When CoSi₂(001) contact to Si(001) with a seven-fold interface and bismuth substituted for silicon there (1.69×10¹⁴/cm²) is calculated with DFT-HSE06 (remark: the contact is strongly strained; the reference site may not be converged; an idealized interface; the same calculation in r2SCAN failed its lab check), the segregation energy relative to bulk silicon is -0.66 eV, the interfacial segregation energy relative to bulk CoSi₂ is -1.71 eV and the E(impurity in CoSi₂) − E(impurity in Si) is 1.05 eV.
We ran r2SCAN+rVV10 with HSE06 band edges on P6/mmm NbB2(10-11) on Fm-3m Rb2Te(110) (remark: this method failed a lab check: a barrier's change between two metals on one substrate) and found that its Schottky barrier height for electrons is 0.63 eV and its Schottky barrier height for holes is 1.89 eV.
We ran DFT-r2SCAN on BeTe(110) with a WGe₂ overlayer and found that its interfacial energy σ is 1.34 J/m².
We ran r2SCAN+rVV10 on P6/mmm LaGa₂(101̄2)/I4̄2m Cu₂ZnSiTe₄(001) (remark: this method failed a lab check: work of separation) and found that its work of separation (WoS) is 1.72 J/m².